DFT results

Compound, Space group, System, Theory, Remark, Result
Sr3Y4O9, "R3, rhombohedral", -, BEEF-vdW, doubtful: it includes the strain energy of another functional's geometry, formation energy per atom -3.32 eV/atom
CsSiH, "P2_1/m, monoclinic", -, r²SCAN, -, mh* (harmonic average over directions) 0.975 mₑ
TiMo2S6, "Cm, monoclinic", -2% (100) biaxial strain, r²SCAN+D3(BJ), -, unit-cell parameter a 12.23 Å; lattice parameter b 3.150 Å; lattice parameter c 9.376 Å; crystallographic density Dx 4.517 g cm⁻³; mean NN distance 2.386 Å; shortest Mo–neighbor distance in the first coordination shell 2.376 Å
Nb4O5, P42/nmc, +2.4% biaxial strain in the (100) plane, GGA-PBEsol, -, power reflection coefficient at 589 nm 45.83 %; n(589 nm) 4.323; extinction coefficient at 589 nm 1.893; n(193 nm) 2.000; extinction coefficient at 193 nm 1.274